First-principles data

Na4Mn3Si2O9 (Cm); r2SCAN+U; largest atomic moment 4.04 μB; magnetisation 0.00 T; lead of parallel spins over the best other order -74 meV per magnetic atom
MoPd6Zr (I41/amd, no. 141); r²SCAN; energy of formation -0.43 eV per atom